{"compound": "hexagonal Be", "space_group": "P63/mmc, hexagonal", "system": "four-layer cubic inclusion on (0001), both boundaries taken together", "method": "LDA on r2SCAN geometries", "remark": "not checked against measurements", "fault energy per unit area [mJ/m²]": 1065}
{"compound": "dissociation step *CCCC → *CCC + *C on the (321) facet of Mo", "method": "RPBE//rev-vdW-DF2", "remark": "the saddle has no imaginary mode on a rigid slab", "transition-state energy relative to the adsorbed reactant [eV]": 1.05}
{"compound": "monolayer WSe2 capped with one WSSe layer (Se-W-S, S facing up) in AbA CaC stacking order", "system": "stacking notation starts at the bottom, capitals mark anions, common in-plane lattice imposed on the layers", "method": "rev-vdW-DF2", "remark": "not checked against measurements", "valence band edge referenced to the upper vacuum level [eV]": -5.864, "conduction band edge Ec relative to the vacuum level on the upper side [eV]": -4.510}
{"compound": "gas-phase dissociative ionization e⁻ + Rh(PMe3) → Rh + PMe3⁺ + 2 e⁻", "method": "ωB97M-V//ωB97X-D3(BJ)", "remark": "not checked against measurements; a ground state's spin is unsure; an atom's spin-orbit lowering may be too small", "thermodynamic energy threshold E_thr at 0 K [eV]": 10.01}
{"compound": "bare TiN(100) versus amorphous SiO2 with 4.1 OH per nm²", "system": "initial uptake of MoOCl4 after the inhibitor butanethiol (100 Pa; a full layer wherever it stays), precursor at 10 Pa", "method": "transition-state theory on rev-vdW-DF2//r2SCAN+rVV10 (no better than guessing on published processes)", "remark": "this method missed its lab check on sticking probabilities; first steps on ideal surfaces, not a film's selectivity; one patch of a glass that a learned potential made; the limits are for a further step that takes 1 s or no time; the slab has a lower form; this approach missed its lab check on selectivity; uptake on TiN(100) is rough", "log₁₀ of uptake rate on TiN(100) over SiO2 (lower limit, 250 °C)": -22.4, "log₁₀ of uptake rate on TiN(100) over SiO2 (lower limit, 400 °C)": -20.3, "log₁₀ of uptake rate on TiN(100) over SiO2 (lower limit, 550 °C)": -19.1, "upper limit of lg(R_TiN(100)/R_SiO2) at T = 250 °C": -16.8, "upper limit of lg(R_TiN(100)/R_SiO2) at T = 400 °C": -13.3, "upper limit of lg(R_TiN(100)/R_SiO2) at T = 550 °C": -11.0}
{"compound": "amorphous In-Ga-Zn-O (In:Ga:Zn = 3:2:1)", "system": "In atom (neighbours O at 2.06, 2.10, 2.12, 2.18, 2.28 and 2.43 Å; nearest metal Ga at 3.15 Å; 4.6 Å from the defect) at an O vacancy (charge +1; the missing O was bonded to 1 In and 2 Ga; nearest metals In at 2.1 Å, Ga at 2.2 Å, Ga at 2.4 Å, Ga at 3.2 Å and In at 3.8 Å)", "method": "r2SCAN meta-GGA", "remark": "not checked against measurements; a learned potential made the glass; this method's Ga and In couplings were 30 to 70% too small in two measured radicals; the isotropic part lacks core polarization; this form is never the stable one in HSE06", "¹¹⁵In hyperfine tensor average (Axx + Ayy + Azz)/3 [MHz]": 55.3, "¹¹⁵In A-tensor principal value (smallest by absolute value) [MHz]": 53.4, "A_mid(¹¹⁵In) (hyperfine principal value of intermediate magnitude) [MHz]": 53.7, "principal ¹¹⁵In hyperfine coupling constant of greatest magnitude [MHz]": 58.9}
{"compound": "a-SiO2 slab with 4.1 surface OH per nm²", "system": "MoCl5 adsorbed on a full inhibitor layer of tris(dimethylamino)(methyl)silane (bound by SiMe(NMe2)3 + H* → SiC5H15N2* + C2H7N; 1.4 per nm²), less one molecule per cell,, 1.45 nm² supercell", "method": "transition-state theory on rev-vdW-DF2//r2SCAN+rVV10", "remark": "not checked against measurements; one patch of a glass that a learned potential made; the slab has a lower form; with estimated vibrations", "Arrhenius E_des for intact molecular desorption at 400 °C [eV]": 1.07, "log10 of the rate constant for non-dissociative desorption in s⁻¹ at 250 °C": 7.9, "log10 of the rate constant for non-dissociative desorption in s⁻¹ at 400 °C": 10.3, "log10 of the rate constant for non-dissociative desorption in s⁻¹ at 550 °C": 11.7}
{"compound": "layered hexagonal (held flat) Al0.75Sc0.25N with Mg on 12.5% of the cation sites and compensating vacancies on 4.17% of the N sites", "system": "stress-free, one quasi-random Al30Sc12Mg6N46 cell", "method": "r2SCAN+rVV10", "remark": "not checked against measurements", "total energy relative to the wurtzite structure [meV per formula unit]": 43.1}
{"compound": "loss of one H atom from adsorbed CNH to the Ru(10-15) surface, leaving CN* and H*", "method": "RPBE//rev-vdW-DF2", "remark": "not checked against measurements", "ΔrE for separately adsorbed species [eV]": -0.19}
{"compound": "MnP-type NiSi with S substituted on Ni sites at the (011) twin boundary", "system": "solute coverage of one atom per 0.66 nm²", "method": "r2SCAN meta-GGA", "remark": "not checked against measurements", "solute-induced change in the work of separation per solute atom in the Rice-Wang model, solute staying where cleavage leaves it (negative = embrittling) [eV]": -1.91, "Δ(2γ_int), solute left at its as-cleaved site [J/m^2]": -0.46, "ΔE_seg,surf vs substitutional site in bulk NiSi, as-cleaved solute position, negative if bound [eV]": -2.24}
{"compound": "calcium- and germanium-codoped wurtzite AlN, with 12.5% and 12.5% of cation sites occupied, respectively", "system": "zero stress, single Al36Ca6Ge6N48 SQS, monodomain state", "method": "r2SCAN+rVV10", "remark": "not checked against measurements", "piezoelectric coefficient e33 [C/m²]": 1.34, "piezoelectric coefficient e31 [C/m²]": -0.53, "piezoelectric coefficient e15 [C/m²]": -0.36, "e31,f [C/m²]": -0.98}
{"compound": "zinc-blende GaAs", "space_group": "F-43m", "system": "K on Ga's site", "method": "r2SCAN meta-GGA", "distance between K and its nearest neighbor As in the 0 charge state [Å]": 2.84, "off-center displacement of K (charge state 0) [Å]": 1.35, "distance between K and its nearest neighbor As in the -1 charge state [Å]": 2.78, "off-center displacement of K (charge state -1) [Å]": 1.21, "distance between K and its nearest neighbor As in the -2 charge state [Å]": 2.81, "off-center displacement of K (charge state -2) [Å]": 1.09}
{"compound": "monoclinic HfO2", "space_group": "P21/c, monoclinic", "system": "point defect Cr_Hf, charge +2, spin 1, about C1 symmetry, nucleus: Hf with 7 O at 2.03 to 2.24 Å, 3.08 Å from the atom with the most spin", "method": "PBEsol on HSE06 geometries", "remark": "a lower, rearranged state exists; not a gapped ground state in this method", "local spin population from Voronoi analysis [electrons]": 0.008}
{"compound": "orthorhombic IrZrSi", "space_group": "Pnma, orthorhombic", "system": "after r2SCAN structural relaxation, unit cell with b < a < c", "method": "r2SCAN + Boltzmann transport with a constant relaxation time", "remark": "this method missed its lab check on Hall coefficients for a constant mean free path; the mean Hall coefficient's sign depends on the scattering that is assumed", "ordinary Hall coefficient R0 at 295 K in a weak field parallel to a (negative for electron-like carriers) [×10⁻¹⁰ m³/C]": -0.591, "295 K ordinary Hall coeff. (low field, B along b, − for electrons, + for holes) [×10⁻¹⁰ m³/C]": 1.63, "normal Hall coefficient at 295 K in a weak magnetic field parallel to c (negative for n-type conduction) [×10⁻¹⁰ m³/C]": -1.98, "orientationally averaged weak-field ordinary Hall coefficient at 295 K [×10⁻¹⁰ m³/C]": -0.315}
{"compound": "amorphous In-Ga-Zn oxide (In:Ga:Zn = 4:2:3)", "system": "O atom (bonded to 2 In, 1 Ga and 1 Zn; 2.79 Å from the defect) at interstitial H (charge +1; as a hydroxyl; nearest metals Ga at 2.3 Å, Zn at 2.4 Å, Ga at 2.8 Å, In at 3.1 Å and Zn at 3.2 Å)", "method": "r2SCAN meta-GGA", "remark": "not checked against measurements; a learned potential made the glass; without the cell's charged background, about 0.2 eV higher per unit of positive charge; with the core hole its sign may differ", "initial-state O 1s core-level binding energy shift relative to the O average in the defect-free film [eV]": 0.12, "initial-state contribution to the O 1s binding energy shift, referenced to the same atom with no defect present [eV]": -0.15}
{"compound": "amorphous InGaZnO4", "system": "O atom (bonded to 1 In, 1 Ga and 1 Zn; 3.26 Å from the defect) at an O vacancy (charge +2; the missing O was bonded to 2 In and 2 Zn; nearest metals Zn at 2.0 Å, In at 2.2 Å, In at 2.5 Å, Zn at 2.6 Å and Ga at 3.1 Å)", "method": "r2SCAN meta-GGA", "remark": "not checked against measurements; a learned potential made the glass; includes a lasting rearrangement of the glass; without the cell's charged background, about 0.2 eV higher per unit of positive charge; with the core hole its sign may differ", "initial-state O 1s core-level binding energy shift relative to the O average in the defect-free film [eV]": 0.00, "initial-state contribution to the O 1s binding energy shift, referenced to the same atom with no defect present [eV]": 0.02}